First-principles data

crystal & case & theory & remark & jump distance [Å] & max. net displacement of a matrix atom in the diffusion jump [Å] & diffusion barrier of that individual hop from its less stable site, with coarser settings [eV] & single-hop migration barrier from the deeper site (coarser settings) [eV] \\
\hline
Si-rich a-SiN:H with 13 at.% H (Si$_{52}$N$_{56}$H$_{16}$ model) & one N2 molecule, at one cell's bottleneck, in a ring of 6 Si and 3 N atoms, centred 1.44 Å from the nearest atom of the undisturbed glass, closest contact N to N 2.18 Å & r2SCAN+rVV10 & the glass is a bond-switching model; for the intact gas, which may also react with the glass; the gas is partly an ion, which semilocal DFT favours & 6.4 & 1.3 & 2.13 & 3.14 \\
TiSi$_{2}$O$_{6}$ glass & one N2 molecule, at one cell's bottleneck, in a ring of 2 Ti, 4 Si and 6 O atoms, centred 2.24 Å from the nearest atom of the undisturbed glass, closest contact N to O 2.55 Å & r2SCAN+rVV10 & a learned potential made the glass; bonds of the glass change & 7.2 & 0.1 & 1.18 & 1.20 \\